Computed values

Q: What does HSE06 hybrid DFT give for Ba₂SeH₂ (space group I4/mmm) (+1.6% uniaxial strain along [100], other dimensions held)?
A: The mean NN distance is 2.812 Å, the minimum distance from Ba to its nearest neighbors is 2.636 Å and the longest Ba bond length in the first coordination shell is 2.650 Å.

Task: estimate the r2SCAN meta-GGA result for Hf₂Se₃ (space group C2/m) (on the lattice of Hf2S3).
Answer: mean NN distance 2.554 Å and mean distance between the selenium site and the 4 closest atoms 2.611 Å

Q: What does r2SCAN meta-GGA give for Al₃GaP₄S₁₂Se₄ (space group P1) (+1% biaxial strain in the (001) plane, other dimensions held)?
A: The mean NN distance is 2.118 Å, the minimum distance from Al to its nearest neighbors is 2.276 Å and the longest Al bond length in the first coordination shell is 2.401 Å.

Q: What does r2SCAN meta-GGA give for TaNiSi₃ (space group Cmmm) (on the lattice of HfNiSi3)?
A: The mean NN distance is 2.279 Å and the mean distance between the tantalum site and the 14 closest atoms is 2.961 Å.

Q: What does r2SCAN meta-GGA give for Nb₃InO₉ (space group P6mm) (on the lattice of W3InO9)?
A: The mean NN distance is 1.960 Å and the mean distance between the niobium site and the 6 closest atoms is 1.956 Å.

Q: What does HSE06 hybrid DFT give for hexagonal tungsten trioxide (space group P6/mmm) (+3.38% shear strain between [1-100] and [0001])?
A: The mean NN distance is 1.897 Å, the minimum distance from O to its nearest neighbors is 1.895 Å and the longest O bond length in the first coordination shell is 1.898 Å.

Task: estimate the r2SCAN meta-GGA result for TiSeO5 (space group C2/c) (on the lattice of MnSeO5).
Answer: mean NN distance 1.693 Å and mean distance between the titanium site and the 6 closest atoms 1.940 Å

Task: estimate the r2SCAN meta-GGA result for In2Al4N5As (space group P3m1) (on the lattice of Ga2Al4N5As).
Answer: mean NN distance 1.903 Å and avg. 1NN shell distance (In site) 2.063 Å

Q: What does HSE06 hybrid DFT give for Zn₂HgSe₃ (space group P1) (on the lattice of Zn2HgS3)?
A: The mean NN distance is 2.411 Å and the avg. 1NN shell distance (Se site) is 2.452 Å.

Task: estimate the r2SCAN meta-GGA result for TaMoIrRh (space group Pmmm) (on the lattice of WMoIrRh).
Answer: mean NN distance 2.746 Å and mean distance between the tantalum site and the 12 closest atoms 2.749 Å

Q: What does r²SCAN+D3(BJ) give for C₁₀F₄N₄S₄ (space group P2₁/c) (on the lattice of C10H4N4S4)?
A: The mean NN distance is 1.394 Å and the avg. 1NN shell distance (F site) is 1.321 Å.

Task: estimate the HSE06+D3 result for Mg₂Al₂Se₅ (space group P3̄m1) (+1.5% shear strain between [1-100] and [0001]).
Answer: mean NN distance 2.450 Å, minimum distance from Al to its nearest neighbors 2.281 Å and longest Al bond length in the first coordination shell 2.464 Å